[SevenNet-l3i5 (machine-learned potential)] Na3Sc3Ag6As4P2 in P321, neutral P vacancy, 36-atom cell, from the pure elements: formation enthalpy = 2.16 eV
[PBE] TaZr₂HfS₈, neutral V_Zr center (site 1 of 2) in a sheet, 24-atom supercell, referenced to the pure elements (remark: doubtful: it includes the strain energy of another functional's geometry): formation enthalpy = 6.60 eV
[PBEsol] WSeTe, neutral W_Se center in a sheet, 36-atom supercell, referenced to the pure elements (remark: doubtful): formation enthalpy = 6.14 eV
[PBE] GeSiO₄ in Cmmm, no. 65, neutral V_Si center, 24-atom supercell, referenced to the pure elements (remark: doubtful: it includes the strain energy of another functional's geometry): formation enthalpy = 13.65 eV
[MACE-MPA-0 (machine-learned potential)] HfGeZrTiO₈ in C2, no. 5, neutral Cuᵢ center, 24-atom supercell, referenced to the pure elements: formation enthalpy = 3.74 eV
[PBEsol] rock-salt ZrN in Fm-3m, neutral O interstitial, 32-atom cell, Zr-rich: formation enthalpy = -0.19 eV
[PBE] Ta₃GeSi₅ in C2, no. 5, neutral V_Ta center (10-fold site), 27-atom supercell, referenced to the pure elements: formation enthalpy = 3.00 eV
[LDA] Pt₂GeSi in Pmc2₁, no. 26, neutral V_Pt center (next to 4 Ge, 4 Pt and 2 Si), 32-atom supercell, referenced to the pure elements: formation enthalpy = 1.39 eV
[LDA] Sn₂Si₄C₃Ge₃ in P3m1, no. 156, neutral V_C center (site 2 of 3), 36-atom supercell, referenced to the pure elements (remark: doubtful: it includes the strain energy of another functional's geometry): formation enthalpy = 0.15 eV
[r2SCAN+rVV10] Mo4S3Te5 in Cm, neutral Te vacancy (site 3 of 5), 24-atom cell, from the pure elements: formation enthalpy = 2.99 eV
[PBEsol] Zr₂HfN₃ in I4/mmm, no. 139, neutral V_N center (next to 4 Hf and 2 Zr), 30-atom supercell, referenced to the pure elements: formation enthalpy = 3.59 eV
[PBEsol] BaSrGa4Te8 in C2, neutral Te vacancy (site 2 of 4), 28-atom cell, from the pure elements: formation enthalpy = 1.77 eV
[PET-OMat-S (machine-learned potential)] Nb₂PdS₃Se₃, neutral V_Nb center (next to 4 S and 3 Se) in a sheet, 27-atom supercell, referenced to the pure elements: formation enthalpy = 5.07 eV
[PET-OMAD-S (machine-learned potential)] Mo₃PtSe₈ in Pmm2, no. 25, neutral V_Mo center (site 2 of 3), 24-atom supercell, referenced to the pure elements (remark: doubtful: it includes the strain energy of another functional's geometry): formation enthalpy = 2.32 eV
[r²SCAN] NbGa₂SbO₈ in Cm, no. 8, neutral V_O center (site 8 of 8), 36-atom supercell, referenced to the pure elements (remark: doubtful: it includes the strain energy of another functional's geometry): formation enthalpy = 5.62 eV
[LDA] BP in P-6m2, no. 187, neutral B_P center (site 2 of 2), in the phosphorus-rich limit, using a cell of 36 atoms (remark: doubtful: it includes the strain energy of another functional's geometry): formation enthalpy = 2.17 eV
[r2SCAN+D3(BJ)] MoTaS₂Se₂ in P-6m2, no. 187, neutral V_Se center, 24-atom supercell, referenced to the pure elements: formation enthalpy = 3.20 eV
[rev-vdW-DF2] MoWTe₄ in P-6m2, no. 187, neutral V_Te center (next to 3 Mo), 24-atom supercell, referenced to the pure elements: formation enthalpy = 2.89 eV
[PBE+D3(BJ)] Mo₂S₂SeTe in P3m1, no. 156, neutral V_Mo center (next to 3 S and 3 Te), 24-atom supercell, referenced to the pure elements: formation enthalpy = 3.94 eV
[MACE-MPA-0 (machine-learned potential)] AuCaAs in P6₃/mmc, no. 194, neutral V_As center, 24-atom supercell, referenced to the pure elements: formation enthalpy = 1.86 eV
[LDA] SiGe₁₅ in P3m1, no. 156, neutral Si_Ge center (site 4 of 15), in the germanium-rich limit, using a cell of 48 atoms (remark: doubtful: it includes the strain energy of another functional's geometry): formation enthalpy = -0.29 eV
[PBE+D3(BJ)] Ga₃InSe₃S in P3m1, no. 156, neutral Sᵢ center, 32-atom supercell, referenced to the pure elements: formation enthalpy = -0.06 eV
[PBEsol] SrCd2PSb in P3m1, neutral P vacancy, 30-atom cell, from the pure elements: formation enthalpy = 1.86 eV
[MS2] NiCoB in Fmmm, no. 69, neutral V_B center, -2.4% equibiaxial strain parallel to (100) ({001} of the underlying tetragonal lattice), 24-atom simulation cell, pure elements as reservoirs (remark: doubtful: it includes the strain energy of another functional's geometry): formation enthalpy = 0.92 eV